We ran HSE06 ΔSCF on an Al atom (bonded to 4 O at 1.76 to 1.82 Å; 2.7 Å from the defect's centre; 3.1 Å into the amorphous Al2O3 from the interface) at an O vacancy (charge +2; 4.2 Å into the amorphous Al2O3 from the interface) in a stack of amorphous ZrO2 on amorphous Al2O3 (remark: atoms' shifts narrowly missed their lab check; one small model of the interface; includes a wider rearrangement of the stack; the frozen core made Al's shifts 12% off in test molecules) and found that its Al 2p core-level shift (CLS) referenced to the same atom in the defect-free cell is 0.59 eV. We ran DFT (r2SCAN) on Cu_Mo at the coincidence interface of tetragonal MoSi2(110) with α-quartz SiO2(0001) terminated by O (one impurity atom per 1.59 nm², near-coincidence match of 9:7 surface cells, in-plane rotation 19°, misfit accommodated by straining SiO2 4.4% and 4%) (remark: not checked against measurements; an idealized interface, with no sites tried inside the SiO2; the partner has distorted) and found that its energy change on moving the solute from a substitutional site in bulk MoSi2 to the most stable segregation site is -3.21 eV. We ran DFT (r2SCAN) on Mg substituting for Si at the (131) twin boundary in C54 TiSi2 (substituting for Si 0.5 Å from the boundary plane, one solute atom per 0.73 nm², with a the shortest axis and c the longest) (remark: not checked against measurements) and found that its solute segregation energy, referenced to a substitutional site in bulk TiSi2 (negative values favour segregation) is -0.70 eV. We ran LAK on r2SCAN geometries on the 24 Zn atoms in amorphous In-Zn mixed oxide with a molar In-to-Zn ratio of 2:1 (quenched sample no. 4, free of defects) (remark: such values missed their lab check; a learned potential made the glass) and found that its site-averaged absolute value of C_Q for ⁶⁷Zn (all Zn sites) is 20.0 MHz, its mean absolute ⁶⁷Zn quadrupolar coupling constant C_Q over the 16 sites coordinated by 4 O atoms is 19.3 MHz and its mean absolute ⁶⁷Zn quadrupolar coupling constant C_Q over the 8 sites coordinated by 5 O atoms is 21.4 MHz. When Sc,V-codoped polar orthorhombic HfO2 (Pca2₁) with 9.38% Sc and 9.38% V on the cation sites (unstressed, one Hf26Sc3V3O64 SQS, uniform polarization inversion, SA-type oxygen displacement across the cation planes, Pbcm structure on the path) is calculated with DFT (r2SCAN) (remark: not checked against measurements), the polarization reversal barrier is 143.6 meV per formula unit, the energy of the switched state relative to the initial state, with the dopant sites unchanged is 0.0 meV per formula unit and the Ps along c (ΔP/2) is 78.6 μC/cm2. We ran DFT (r2SCAN) on Si on Ga's site next to a vacancy of Ga in wurtzite GaN in P63mc (charge -2, C1 symmetry, local vibrational mode: the 5th highest of 6 found about its light atoms, in a phonon gap) (remark: its lab check passed, but had no case like this; the defect has a further local mode, which wasn't calculated) and found that its change in harmonic wavenumber when the defect's silicon-28 atom is replaced by silicon-30 is -5.8 cm^-1. When the reaction Ir(Me-amd)(CO)2* → Ir(CO)2* + Me-amd* on Ir(111) precovered with 7.4 O per nm² (1.61 nm² cell, Me-amd: N,N'-dimethylacetamidinate) is calculated with RPBE//rev-vdW-DF2 (remark: DFT didn't follow the whole path; the reactant is unbound in this method, so this means little), the ETS − EIS, with the adsorbed reactant as initial state is 0.62 eV. We ran r2SCAN on HSE06 geometries on the Zr_La-Hf_La complex in hexagonal La2O3 (charge +1, spin 1/2, about Cs symmetry, nucleus: Zr with 5 O at 2.05 to 2.16 Å, part of the defect and with the most spin) (remark: this charge is never the stable one; the sign means little, as η is near 1) and found that its quadrupolar coupling constant of ⁹¹Zr is 47.3 MHz. We ran HSE06-D3(BJ) on r2SCAN+rVV10 geometries on a bilayer of MoSiGeN4 (N-Si-N-Mo-N-Ge-N from the bottom) on MoSi2N4 in AbBcBbA AcCbCcA stacking (stacking listed bottom to top, anions in uppercase, layers strained to a common in-plane lattice constant) (remark: not checked against measurements) and found that its electrostatic potential of the top vacuum region relative to the bottom one is -587.2 mV. We ran HSE06-D3(BJ)//r2SCAN+rVV10 with a ωB97M-V cluster correction on the etch step (*C)3CH + I(g) → (*C)3C• + HI(g) (I• taking H) on diamond(111), with one H on each top C atom (0.88 nm² cell) (remark: not checked against measurements; without the halogen atom's spin-orbit coupling) and found that its ΔEr from isolated reactants to desorbed products is 1.28 eV. When the O atom (of those within 4 Å) whose 1s level changes most at an O vacancy (charge 0) in low-density amorphous InGaZnO4 (4.75 g/cm³) is calculated with r2SCAN with half a core hole (remark: such values missed their lab check; a learned potential made the glass; some sites aren't minima in HSE06; some sites include a lasting rearrangement of the glass), the E_centroid (O K-edge XAS, 528–548 eV, 1 eV broadening, calibrated to expt. ZnO peak, avg. of the 5 sites bonded to 2 In + 1 Zn) is 538.43 eV, the centroid of the O K-edge X-ray absorption spectrum between 528 and 548 eV, broadened by 1 eV, aligned to the experimental peak of ZnO and averaged over the 6 sites where O is coordinated by 1 In, 1 Ga and 1 Zn is 538.68 eV, the mean shift of the O K-edge absorption onset relative to the same atom in the defect-free structure (32 sites) is -0.51 eV, the O K-edge absorption onset shift relative to the same atom without the defect, minimum over 32 sites is -1.51 eV, the O K-edge XANES onset shift vs. the same atom without the defect (max of 32 sites) is 0.23 eV and the 1σ scatter of the energy shift of the O K-edge XAS onset over 32 sites is 0.38 eV. We ran hybrid DFT (HSE06) on the O_i-S_C complex in 4H-SiC (4H polytype, charge +1, spin 1/2, on the quasi-cubic site of C, about C1 symmetry, nucleus: Si with 4 C at 1.80 to 1.89 Å, 1.8 Å from the atom with the most spin) (remark: this charge is never the stable one; the isotropic part lacks core polarization) and found that its smallest-magnitude principal value of the ²⁹Si hyperfine tensor is 26.0 MHz, its ²⁹Si hyperfine parameter A2 (principal values ordered by magnitude) is 30.5 MHz and its ²⁹Si A-tensor eigenvalue of greatest magnitude is 32.5 MHz.